hexagonal BiNa2Rb in P6_3/mmc was studied in r2SCAN with spin-orbit coupling, where its signed inversion gap at the r2SCAN level (positive if normal, negative if inverted) equals -0.34 eV.